Simulation summary

r2SCAN predicts that tetragonal HfZnGa2 (#123) has an enthalpy of formation of -0.43 eV atom⁻¹. HSE06 gives Ca3Al2Si3O12 (Ia-3d) a calculated direct band gap of 7.07 eV. r²SCAN+D4 gives WMo6 (R-3m) a mean atomic volume of 15.6 Å3/atom. r²SCAN+U predicts that monoclinic Co2Ga2TiO8 (#12) has a magnetic moment of 0.00 μB per atom. r2SCAN predicts that ErHg3 (P63/mmc) has an enthalpy of formation of -0.40 eV atom⁻¹. r²SCAN+U gives orthorhombic CsCrVO3F3 (#62) a mean atomic volume of 14.3 Å3/atom. PBEsol gives tetragonal BaPd5Sb4 (#82) an enthalpy of formation of -0.53 eV atom⁻¹. optB86b-vdW gives tetragonal YSbTe4 (#129) a mean atomic volume of 29.7 Å3/atom. r²SCAN+rVV10 predicts that Bi2O2Te (I4/mmm) has a magnetic moment of 0.00 μB per atom. r²SCAN+rVV10 gives Na4Li2CaPdSc2O8 (P-1) a mean atomic volume of 12.2 Å3/atom. r2SCAN predicts that ZrBe2 (P6/mmm) has a shear modulus of elasticity of 100 GPa and an elastic modulus (E) of 237 GPa. r2SCAN gives K2NiF4-type Ba2ZrO4 a maximum directional lattice thermal conductivity at 300 K from the Boltzmann transport equation with r2SCAN of 3.95 W m⁻¹ K⁻¹. G0W0 from r²SCAN gives Rh2P (Fm-3m) an inelastic lifetime τ of 2 eV electrons in the G0W0 approximation of 11.5 fs, a G0W0 electron inelastic mean free path at 2 eV of 7.3 nm, a G0W0 electron inelastic mean free path at 5 eV of 2.8 nm, a hot-hole lifetime at 2 eV (G0W0) of 6.9 fs and a G0W0 hole inelastic mean free path at 2 eV of 2.5 nm. r2SCAN gives hexagonal TiMo3N4 (#186) a crystal density of 8.18 g/cm³, an E_coh of 5.90 eV atom⁻¹ and a D(EF) of 0.60 per eV per atom. HSE06 predicts that monoclinic Na3BSe3 (#14) has a calculated energy band gap of 3.27 eV. Boltzmann equation in PET-MAD, on a structure that the potential relaxed and DFT didn't predicts that orthorhombic V2O5 (#62) (temperature: 300) has an average phonon thermal conductivity at 300 K from Boltzmann transport with an ML potential of 3.88 W m⁻¹ K⁻¹, a largest eigenvalue of the κl tensor at 300 K (MLIP + BTE) of 8.05 W m⁻¹ K⁻¹, a κL along the lowest-κ direction at 300 K (MLIP, BTE) of 1.06 W m⁻¹ K⁻¹, a lattice thermal conductivity anisotropy ratio κ_max/κ_min at 300 K (BTE, machine-learned potential) of 7.59, a direction-averaged LTC in the isotopically pure limit at 300 K (MLP-based phonon BTE) of 3.88 W m⁻¹ K⁻¹ and a MLIP-BTE average phonon linewidth normalized by frequency at 300 K of 2.50 %. When V2O5 (Pmmn) is measured, the thermal conductivity is 4.4 W/(m K) (298 K).